PtZrTiS6, 2D sheet, +1.5% biaxial strain in its plane by PBE+SOC → effective mass of electrons 1.00 mₑ
spinel ZnGa2O4 [Fd-3m], +3% uniaxial strain along [111] by HSE06@PBE → computed minimum direct energy gap 4.220 eV
zinc metasilicate [Ibam, No. 72], +3% biaxial strain in the (001) plane by TPSS → computed energy band gap 3.70 eV
CsRbLi4I6 [C2/m, No. 12] by PBE → E_f -1.43 eV per atom